Calculated properties

Compound & Symmetry & Case & Method & Remark & Result \\
\hline
monoclinic Bi1 Sb5 Se6 Te3 & Cm & - & r²SCAN+D3(BJ) & - & electron band mass 0.12 m_e \\
hexagonal Fe3 Ga1 Sn2 & P6/mmm & neutral Sn on the Ga site ($\mathrm{Sn_{Ga}}$), 36-atom supercell & r²SCAN+rVV10 & doubtful & M$_{tot}$ per cell 0.112 μ_B; max. atomic spin moment m$_{s}$ 2.511 μ_B \\
MgNbCo2 & Fm-3m & (110) surface, 6.3 Å film & HISS & - & magnetic moment 0.5 μB per atom \\
tetragonal Ge1 Hf1 O4 & I4$_{1}$/amd & In-on-Ge substitution ($\mathrm{In_{Ge}}$), 1 out of 8 & HSE06 & - & calculated largest energy gap near the Fermi level 5.400 eV; M$_{tot}$ per cell 1 μ_B; max. atomic spin moment m$_{s}$ 0.163 μ_B \\
orthorhombic Al1 La3 O1 & Cmcm & Y-on-La substitution ($\mathrm{Y_{La}}$) (15-fold site), 1 out of 18 & PBEsol & - & ΔE$_{sub}$ -0.3 eV \\
CaScAu4 & - & (110) film, about 10 Å thick & r2SCAN & - & D(E) averaged from about 0.2 eV below to about 0.2 eV above E$_{F}$ 0.553 states/eV per atom \\
trigonal Ba1 Ca1 Ge2 Zn2(11$\bar{2}$0) & P$\bar{3}$m1 & t$_{film}$ = 4.3 Å & r2SCAN & - & work function 2.9 eV \\
trigonal Mg1 S3 Y2 & P$\bar{3}$m1 & neutral S vacancy ($\mathrm{V_{S}}$) (next to 6 Y), 24-atom host supercell, chemical potentials taken from the elemental phases & HSE06 & doubtful: it includes the strain energy of another functional's geometry & ΔE$_{f}$ 4.7 eV \\
orthorhombic O7 Sn2 Sr3 & Cmcm & - & LDA & - & calculated largest energy gap near the Fermi level 2.425 eV; calculated HOMO-LUMO energy gap ΔE$_{HL}$ 2.425 eV \\
trigonal Mg5 Pd1 & P31m & Ni-on-Pd substitution ($\mathrm{Ni_{Pd}}$), 1 out of 12 & HSE06 & - & ΔE$_{sub}$ 1.8 eV \\
Cd8STe7 & Amm2 & neutral Te vacancy (site 1 of 4), 32-atom cell & HSE06 & - & calculated largest energy gap near the Fermi level 1.427 eV; calculated HOMO-LUMO energy gap ΔE$_{HL}$ 1.427 eV \\
monoclinic Ba1 Pb1 S4 Sr1 & P2$_{1}$/m & - & PET-OMat-S (machine-learned potential) & - & formation enthalpy -1.2 eV per atom \\
rhombohedral Ag1 Cu2 Ni1(11$\bar{2}$0) & R3m & t$_{film}$ = 5.3 Å & HSE06 & - & calculated VBM–CBM gap 0.0 eV \\
tetragonal Hf1 S8 Sn2 Zr1 & I$\bar{4}$m2 & neutral Hf self-interstitial ($\mathrm{Hf_{i}}$), 24-atom supercell & HSE06 & - & calculated largest energy gap near the Fermi level 0.514 eV; calculated HOMO-LUMO energy gap ΔE$_{HL}$ 0.514 eV \\
Fe3Sn7 & Im-3m & neutral C interstitial, 40-atom cell & HSE06 & - & calculated HOMO-LUMO energy gap ΔE$_{HL}$ 0.000 eV \\
chalcopyrite CuBSe$_{2}$ & - & Al-on-Cu substitution ($\mathrm{Al_{Cu}}$), 1 out of 10 & r2SCAN & - & lattice parameter a 5.358 Å; unit cell dimension c 9.535 Å; ⟨d$_{NN}$⟩ (dopant site, 4-fold coordination) 2.445 Å; relative change in mean atomic volume 1.239 % \\
Zr3Ti3GeSi2 & P-62m & - & PET-MAD-S 1.6 (machine-learned potential) & - & Hill shear modulus 67.09 GPa; Hill-averaged Young's modulus 168.6 GPa; elastic tensor component C$_{11}$ 203.5 GPa; elastic tensor component C$_{12}$ 69.79 GPa; elastic tensor component C$_{13}$ 83.69 GPa; elastic tensor component C$_{33}$ 161.0 GPa \\
monoclinic Ag1 Au6 Ba2 Zn1(010) & C2/m & t$_{film}$ = 13.8 Å & MACE-MPA-0 (machine-learned potential) & doubtful & surface energy per unit area 0.5 J m-2 \\
monoclinic N8 Si5 Sn1 & Pm & - & DD-r²SCANH & - & calculated largest energy gap near the Fermi level 5.468 eV; calculated HOMO-LUMO energy gap ΔE$_{HL}$ 5.468 eV \\
hexagonal As1 Hf1 Rh1(10$\bar{1}$0) & P$\bar{6}$2m & t$_{film}$ = 17.2 Å & HSE06 & - & calculated VBM–CBM gap 0.0 eV \\
Na2Li2PbSb2 & R-3m & - & PBEsol & - & elastic tensor component C$_{13}$ 15.39 GPa; elastic tensor component C$_{33}$ 52.43 GPa; elastic tensor component C$_{44}$ 17.92 GPa; ν$_{VRH}$ 0.223; aggregate compressional wave velocity V$_{P}$ 3.399 km s⁻¹; aggregate shear-wave velocity V$_{S}$ 2.029 km s⁻¹ \\
orthorhombic Cu1 Sn2 Sr1(001) & Cmcm & t$_{film}$ = 4.5 Å & HSE06 & - & calculated VBM–CBM gap 0.0 eV \\
TaNbSn & I4mm & neutral Nb vacancy, 27-atom cell, from the pure elements & HSE06 & doubtful: it includes the strain energy of another functional's geometry & ΔE$_{f}$ 2.7 eV \\
rhombohedral F6 Ge1 Sr1 & R$\bar{3}$m & - & HSEsol & - & calculated VBM–CBM gap 8.1 eV \\
orthorhombic Cs2 Pd1 Te2 & Immm & - & HSE06 & - & calculated VBM–CBM gap 1.3 eV \\
As1 Ca1 Li1 & - & slab cut parallel to the (001) plane, t ≈ 8 Å, outermost Ca atoms replaced with Sr & HISS & - & electron affinity (EA) 1.4 eV \\
V2AgO6 & P-1 & - & PBEsol & - & cell volume per atom 13 Å³ per atom \\
InAu2Sb & Pm & Cd substituting for In, 1 in 8 & r2SCAN & - & lattice parameter a 4.127 Å; cell parameter along the b axis 3.934 Å; unit cell dimension c 5.600 Å; ⟨d$_{NN}$⟩ (dopant site, 6-fold coordination) 2.881 Å; relative change in mean atomic volume -0.284 % \\
Rh2CuAl & Fm-3m & (110) surface, 6.3 Å film & rev-vdW-DF2 & - & work function 5.2 eV \\
orthorhombic Na2 Ni1 O2 & Cmc2$_{1}$ & Ga-on-Ni substitution ($\mathrm{Ga_{Ni}}$), 1 out of 6 & PBEsol & doubtful & M$_{tot}$ per cell 0.237 μ_B; max. atomic spin moment m$_{s}$ 0.227 μ_B \\
tetragonal Al3 Ti2(100) & I4/mmm & t$_{film}$ = 5.6 Å & PBEsol & - & surface energy per unit area 1.6 J m-2 \\
orthorhombic Al1 Pt2 & Pnma & Sn-on-Al substitution ($\mathrm{Sn_{Al}}$), 1 out of 8 & HSE12 & - & D(E) averaged from about 0.4 eV below to about 0.4 eV above E$_{F}$ 0.253 states/eV per atom \\